First-principles data

Task: estimate the PBEsol result for AlGa4InAs6 (Pmm2).
Answer: onset of the high-absorption region (α ≥ 10/μm) 1.796 eV, R(589 nm) 42.41 %, RI at 589 nm 4.480, extinction coefficient k at 589 nm 1.043, RI at 193 nm 0.965 and extinction coefficient k at 193 nm 2.586

Task: estimate the PET-MAD-S 1.6 (machine-learned potential) result for Cd3BeTe4 (I-42m).
Answer: average volume per atom 31.4 Å3/atom

Q: What does CHGNet 0.3.0 (machine-learned potential) give for Ir3Co3Sc2B4 (P6/mmm) (shear strain of +2.25% between the [1-100] and [0001] directions)?
A: The strain energy per atom is 1.014 meV/atom and the shear component of the stress tensor is 1.261 GPa.

Task: estimate the SOGGA11 result for PtRh2Mg6 (P-3m1).
Answer: theoretical VBM–CBM gap 0.00 eV

Q: What does PET-OMat-S (machine-learned potential) give for Al2MoV3C2 (P3m1) (remark: without LO-TO splitting)?
A: The highest-frequency Γ mode without LO–TO splitting is 673 1/cm.

Q: What does LDA give for γ-Ta2Ba4O9 (P63/m) (+2.4% strain along the [1-100] axis, no transverse cell relaxation)?
A: The theoretical Eg^dir is 3.830 eV.

Q: What does HSE06+BSE give for CrNa3H6 (C2/m)?
A: The electron–hole binding energy of the lowest direct excitonic state is 2.680 eV, the excitation energy of the lowest-lying bright excitonic state is 3.841 eV and the onset of the high-absorption region (α ≥ 10/μm) is 3.728 eV.

Q: What does r2SCAN give for CoZn2Ge (P63/mmc)?
A: The electronic density of states near the Fermi level (within about 0.2 eV) is 0.257 states/eV per atom.

Task: estimate the mBEEF result for Pb3Sc6Cd2Mg (C2/m).
Answer: E_form -0.42 eV per atom

Q: What does PBEsol+DMFT give for C10H8Br2F2Sb2Pd (P-1)?
A: The largest persistent d-electron local moment in the paramagnet is 0.337 μB, the largest instantaneous d-shell magnetic moment is 0.972 μB and the ratio of the quasiparticle effective mass to the band mass is 1.280.

Q: What does HSE06 give for AlGa2In5N8 (P3m1) (shear strain of +3.38% between the [1-100] and [11-20] directions)?
A: The theoretical VBM–CBM gap is 1.20 eV.

Task: estimate the r2SCAN result for Nb3TiCN3 (R3m) (biaxially strained by -1.5% in the (10-10) plane).
Answer: unit-cell edge length a 3.124 Å, c lattice constant 30.01 Å, density 7.578 g/cm³, mean nearest-neighbour distance 2.144 Å, shortest Ti nearest-neighbour distance 2.075 Å and d_max from Ti to its first coordination shell 2.214 Å

Task: estimate the optB86b-vdW result for ordered ZrBr2.5Cl0.5 (Amm2) (remark: doubtful: it includes the strain energy of another functional's geometry).
Answer: E_form -1.74 eV per atom

Q: What does PBEsol give for ordered In0.625Ga0.375Sb (C2/m)?
A: The E_form is 0.02 eV per atom.

Task: estimate the r2SCAN result for Ga3Fe2 (P-3m1).
Answer: polycrystalline longitudinal elastic wave velocity vl 5.182 km/s, isotropic aggregate VS 2.977 km/s and Debye characteristic temperature from elastic data 401.3 K

Q: What does SevenNet-0 (machine-learned potential) give for TaY2As3O (Immm) (remark: without LO-TO splitting)?
A: The highest-frequency Γ mode without LO–TO splitting is 494 1/cm.